Simulation summary

Formula & Space group & Functional & Result \\
\hline
Ba$_3$AuO$_4$ & I4/mmm & r²SCAN+rVV10 & volume 19.4 Å³/atom \\
GaPaO$_4$ & P2/c & r²SCAN & net magnetic moment 0.00 μB/atom \\
Ti$_2$Ga$_5$Ge & P4/mmm & r²SCAN & formation energy -0.36 eV/atom \\
BaHgSe & P4/nmm & r²SCAN+rVV10 & net magnetic moment 0.00 μB/atom \\
SiOS$_3$ & P1 & HSE & calculated band gap 3.94 eV \\
Li$_5$AlH$_2$F$_6$ & P4$_3$32 & r²SCAN & calculated band gap 5.90 eV \\
Lu$_2$N & P6$_3$/mmc & r²SCAN & formation energy -1.20 eV/atom \\
LiGaTe$_2$ & P-4m2 & r²SCAN+rVV10 & net magnetic moment 0.00 μB/atom \\